First-principles data

reaction Ru(dmbd)(CO)3(g) + 6 NH3(g) → Ru(s) + 6 HCN(g) + 3 CO(g) + 11 H2(g), dmbd: 2,3-dimethylbutadiene by ωB97M(2) with measured sublimation enthalpies (remark: the same calculation in ωB97M-V missed its lab check) -> enthalpy change of the reaction at 298 K 13.20 eV
reaction Mo(PhEt)2(g) → Mo(s) + 2 cyclo[C(CHCH2)CHCHCHCHCH](g) + 2 H2(g), PhEt: ethylbenzene by ωB97M(2) with measured sublimation enthalpies (remark: the same calculation in ωB97M-V missed its lab check) -> enthalpy change of the reaction at 298 K 1.57 eV
the reaction Rh(C2H4)2(acac)(g) + 3 Zn(C2H5)2(g) → Rh(s) + 3 Zn(g) + 19/2 C2H4(g) + 2 CO(g) + 7/2 H2(g), acac: acetylacetonate by ωB97M(2) with measured sublimation enthalpies (remark: the same calculation in ωB97M-V missed its lab check) -> enthalpy change of the reaction at 298 K 8.87 eV
reaction of gaseous WCl6 with 10 SiH3Cl(g) to give solid WSi2, 8 SiCl2(g) and 15 H2(g) by ωB97M-V with measured sublimation enthalpies and rev-vdW-DF2's formation energy of the solid (remark: this method missed its lab check) -> enthalpy change of the reaction at 298 K 4.69 eV
reaction Sc(MeCp)3(g) + 3 Al(CH3CH(CH2)CH3)3(g) → Al3Sc(s) + 3 cyclo[C(CH2)CHCHCHCH](g) + 9 CH3C(CH2)CH3(g) + 6 H2(g) by ωB97M-V with measured sublimation enthalpies and rev-vdW-DF2's formation energy of the solid (remark: this method missed its lab check) -> enthalpy change of the reaction at 298 K 11.63 eV
reaction IrH(PF3)4(g) + 5/2 [Al(N(CH3)2)3]2(g) → IrAl(s) + 4 AlF3(g) + 15 CH3NCH2(g) + 2 H2(g) + 4 PH3(g) by ωB97M(2) with measured sublimation enthalpies and rev-vdW-DF2's formation energy of the solid (remark: the same calculation in ωB97M-V missed its lab check) -> enthalpy change of the reaction at 298 K 17.79 eV
reaction 3 Ir(C2H4)2Cp(g) + 5 SiH3CH3(g) → Ir3Si5(s) + 3 CpH(g) + 17/2 C2H4(g) + 17/2 H2(g) by CCSD(T) with measured sublimation enthalpies and rev-vdW-DF2's formation energy of the solid -> enthalpy change of the reaction at 298 K -1.12 eV
the reaction TiCl4(g) + 4/3 Si3H8(g) → TiSi2(s) + 2 SiCl2(g) + 16/3 H2(g) by ωB97M-V with measured sublimation enthalpies and rev-vdW-DF2's formation energy of the solid (remark: this method missed its lab check) -> enthalpy change of the reaction at 298 K 0.95 eV
reaction Ru(Me-amd)2(CO)2(g) + 1/3 Si3H8(g) → RuSi(s) + 2 CH3NCCH2(g) + 2 HCN(g) + 2 CO(g) + 13/3 H2(g), Me-amd: N,N'-dimethylacetamidinate by ωB97M(2) with measured sublimation enthalpies and rev-vdW-DF2's formation energy of the solid (remark: the same calculation in ωB97M-V missed its lab check) -> enthalpy change of the reaction at 298 K 6.04 eV
reaction Co(acac)2(g) + 2 SiH2Cl2(g) → CoSi2(s) + 3 C2H2(g) + 4 CO(g) + 4 H2(g) + 4 HCl(g), acac: acetylacetonate by ωB97M(2) with measured sublimation enthalpies and rev-vdW-DF2's formation energy of the solid (remark: the same calculation in ωB97M-V missed its lab check) -> enthalpy change of the reaction at 298 K 12.11 eV
reaction Ta(CH3O)5(g) + Si2Cl6(g) → TaSi2(s) + 5 CO(g) + 9/2 H2(g) + 6 HCl(g) by CCSD(T) with measured sublimation enthalpies and rev-vdW-DF2's formation energy of the solid -> enthalpy change of the reaction at 298 K 11.38 eV
reaction 2 Ir(CH2CHCH2)(CO)3(g) + 9 Al(CH3)3(g) → Ir2Al9(s) + 33/2 C2H2(g) + 6 CO(g) + 29 H2(g) by ωB97M(2) with measured sublimation enthalpies and rev-vdW-DF2's formation energy of the solid (remark: the same calculation in ωB97M-V missed its lab check) -> enthalpy change of the reaction at 298 K 43.48 eV
reaction Co(acac)3(g) + AlH3(N(CH3)3)(g) → CoAl(s) + 11/2 C2H4(g) + HCN(g) + 6 CO(g) + 5 H2(g), acac: acetylacetonate by ωB97M-V with measured sublimation enthalpies and rev-vdW-DF2's formation energy of the solid (remark: this method missed its lab check) -> enthalpy change of the reaction at 298 K 9.01 eV
reaction of gaseous Mo(PF3)6 with 2 SiH4(g) to give solid MoSi2, 6 PF3(g) and 4 H2(g) by ωB97M(2) with measured sublimation enthalpies and rev-vdW-DF2's formation energy of the solid (remark: the same calculation in ωB97M-V missed its lab check) -> enthalpy change of the reaction at 298 K 1.22 eV
reaction NbH3Cp2(g) + 4 SiH2Cl2(g) → NbSi2(s) + 2 SiCl2(g) + 5 C2H2(g) + 7/2 H2(g) + 4 HCl(g) by ωB97M-V with measured sublimation enthalpies and rev-vdW-DF2's formation energy of the solid (remark: this method missed its lab check) -> enthalpy change of the reaction at 298 K 14.46 eV
the reaction Rh(acac)3(g) + 5 AlH(CH3)2(g) → RhAl(s) + 4 AlH2(CH3)(g) + 3 CH2CCHCCH(g) + 3 HCHO(g) + 3 CO(g) + 9 H2(g), acac: acetylacetonate by ωB97M-V with measured sublimation enthalpies and rev-vdW-DF2's formation energy of the solid (remark: this method missed its lab check) -> enthalpy change of the reaction at 298 K 18.92 eV
reaction Ta((CH3)3CN)(N(CH3)2)3(g) + 3 Al(CH3)3(g) → Al3Ta(s) + CH3C(CH2)CH3(g) + 3 CH3NCH2(g) + 5/4 C2H4(g) + HCN(g) + 3/2 H2(g) + 11/2 CH4(g) by ωB97M-V with measured sublimation enthalpies and rev-vdW-DF2's formation energy of the solid (remark: this method missed its lab check) -> enthalpy change of the reaction at 298 K 3.46 eV
process that consumes Ni(PF3)4(g), 2 SiCl4(g) and 4 H2(g) to deposit NiSi2(s) and evolve 4 PF3(g) and 8 HCl(g) by CCSD(T) with measured sublimation enthalpies and rev-vdW-DF2's formation energy of the solid -> enthalpy change of the reaction at 298 K 6.53 eV
the reaction Ir(cod)Cp(g) + 26 H2O(g) → Ir(s) + 13 CO2(g) + 69/2 H2(g), cod: 1,5-cyclooctadiene by CCSD(T) with measured sublimation enthalpies -> enthalpy change of the reaction at 298 K 10.90 eV
reaction 3 Mo(PF3)6(g) + 4/3 SiH3Cl(g) → Mo3Si(s) + 1/3 SiCl4(g) + 18 PF3(g) + 2 H2(g) by ωB97M(2) with measured sublimation enthalpies and rev-vdW-DF2's formation energy of the solid (remark: the same calculation in ωB97M-V missed its lab check) -> enthalpy change of the reaction at 298 K 7.55 eV